When NaLiIrCl6 (space group P-31c) is calculated with r²SCAN, the calculated whole band gap of the insulating spin is 2.68 eV.
When triclinic Mn7Fe(PO4)12 (space group #1) is calculated with r2SCAN+U, the calculated whole band gap of the insulating spin is 2.22 eV.
When Tl2CrU2S6 (space group C2/m) is calculated with r2SCAN+rVV10, the calculated whole band gap of the insulating spin is 2.25 eV.
When cubic CrMnIrSi (space group #216) is calculated with r²SCAN, the calculated whole band gap of the insulating spin is 0.99 eV.
We ran r2SCAN+rVV10 on monoclinic Cu3ReCl2F6 (space group #12) and found that its calculated whole band gap of the insulating spin is 1.87 eV.
When monoclinic Eu3Re2O10 (space group #12) is calculated with r²SCAN, the calculated whole band gap of the insulating spin is 1.14 eV.
We ran r²SCAN on tetragonal Ag2MnInS4 (space group #82) and found that its calculated whole band gap of the insulating spin is 2.07 eV.
We ran r2SCAN+rVV10 on monoclinic K3Pu2HfSe6 (space group #12) and found that its calculated whole band gap of the insulating spin is 2.44 eV.
We ran r²SCAN on monoclinic U2N3H (space group #12) and found that its calculated whole band gap of the insulating spin is 1.76 eV.
We ran r²SCAN on trigonal Eu2ZnCoO2S2 (space group #156) and found that its calculated whole band gap of the insulating spin is 1.80 eV.
When triclinic Na2AgMnBr6 (space group #1) is calculated with r2SCAN+U+rVV10, the calculated whole band gap of the insulating spin is 3.58 eV.
When Ba3SrRh2O9 (space group P-3m1) is calculated with r²SCAN, the calculated whole band gap of the insulating spin is 2.01 eV.
When cubic Rb2NaCaF6 (space group #225) is calculated with r²SCAN, the calculated whole band gap of the insulating spin is 8.01 eV.
We ran r2SCAN+rVV10 on orthorhombic TlFeUSe3 (space group #63) and found that its calculated whole band gap of the insulating spin is 2.31 eV.
When Ba2YSnO6 (space group Fm-3m) is calculated with r²SCAN, the calculated whole band gap of the insulating spin is 5.45 eV.
We ran r2SCAN+rVV10 on K4NaCe3Se8 (space group R-3m) and found that its calculated whole band gap of the insulating spin is 1.55 eV.
We ran r²SCAN on KEuPd2F8 (space group I422) and found that its calculated whole band gap of the insulating spin is 1.73 eV.
When trigonal LiPtF6 (space group #163) is calculated with r²SCAN, the calculated whole band gap of the insulating spin is 3.41 eV.
When tetragonal Mn2FeF8 (space group #121) is calculated with r2SCAN+U, the calculated whole band gap of the insulating spin is 6.87 eV.
When trigonal K3Zn2F9 (space group #164) is calculated with r²SCAN, the calculated whole band gap of the insulating spin is 7.04 eV.
We ran r2SCAN+U on perovskite PrMnO3 (remark: 4f levels left out) and found that its calculated whole band gap of the insulating spin is 4.07 eV.
When cubic CuCr5Se8 (space group #216) is calculated with r²SCAN, the calculated whole band gap of the insulating spin is 1.58 eV.
We ran r²SCAN on monoclinic Sr3TaO6 (space group #14) and found that its calculated whole band gap of the insulating spin is 5.15 eV.
When monoclinic CsV5Se8 (space group #12) is calculated with r²SCAN, the calculated whole band gap of the insulating spin is 1.11 eV.